Calculated properties

[r2SCAN+rVV10 with HSE06 band edges] Sc3In3ZrSe8 (R-3m), Hf on Sc's site, in the growth that favours it most: formation energy with Fermi level at valence band top (charge +1) = 0.35 eV, formation energy with Fermi level at valence band top (charge 0) = 0.63 eV
[r2SCAN with HSE06 band edges] CuAl3As2Se2 (P-4m2, tetragonal), vacancy on the As sublattice (V_As), growth conditions giving the lowest defect formation energy (remark: further charges may be stable): formation energy with Fermi level in mid gap = 3.98 eV
[r2SCAN with HSE06 band edges] ZrOS (P213), S on O's site (remark: further charges may be stable): unpaired electrons (charge +4) = 0.00, unpaired electrons (charge +2) = 0.00, unpaired electrons (charge +1) = 1, unpaired electrons (charge 0) = 0.00
[r²SCAN] Cu2O (Pn-3m, cubic), Mg–Zn defect pair (Mg_Cu–Zn_Cu): binding energy (positive if they attract) (Mg_Cu(+1) + Zn_Cu(+1) → Mg_Cu–Zn_Cu(+2)) = -0.24 eV
[HSE] PdB2O4 (I-42d), O vacancy, site 8d at 0.25 0.25 0.12 (remark: further charges may be stable): transition level above valence band (+2/+1) = 0.71 eV, transition level below conduction band (+2/+1) = 2.21 eV, transition level above valence band (+1/0) = 2.86 eV, transition level below conduction band (+1/0) = 0.07 eV
[HSE] MgCdTe2(110) surface (I-42d, tetragonal), top layer MgCdTe2, then MgCdTe2, from the bulk band edges: ionization energy = 6.1 eV
[HSE] cuspidine (Ca4Si2O7F2), P at the Si position (P_Si), at (0.35, 0.69, 0.88) on a 4e lattice site: transition level above valence band (+1/-1) = 5.10 eV, transition level below conduction band (+1/-1) = 1.35 eV
[r2SCAN+rVV10] Pr3RuI3(100) surface (P21/m, monoclinic), top layer I, then I and Pr: outer atoms move out from slab middle (I) = 0.03 Å
[r2SCAN with HSE06 band edges] Cu2MgSnSe4 (I-4, tetragonal), Sb at the Sn position (Sb_Sn): transition level above valence band (+1/0) = 0.61 eV, transition level below conduction band (+1/0) = 0.36 eV
[HSE] Ti2Pt2SnSi (Pm, monoclinic), vacancy on the Sn sublattice (V_Sn), Wyckoff position 1b at (0.37, 0.5, 0.62) (remark: further charges may be stable): transition level above valence band (-1/-2) = 0.98 eV, transition level below conduction band (-1/-2) = 0.46 eV, transition level above valence band (-2/-3) = 1.22 eV, transition level below conduction band (-2/-3) = 0.22 eV, transition level above valence band (-3/-4) = 1.31 eV, transition level below conduction band (-3/-4) = 0.13 eV
[r²SCAN] Sc2Se3 (C2/m), (010) surface, ending in ScSe2 over Sc2Se2: tensile surface stress averaged over directions = 0.0 N/m
[r²SCAN] cubic Y2O3 (Ia-3, cubic), vacancy–H defect pair (V_O–H_i) (remark: the atom fills the vacancy): metastable transition level above valence band (+2/+1) = 0.21 eV, metastable transition level above valence band (+1/0) = 4.14 eV, metastable transition level above valence band (0/-1) = 4.14 eV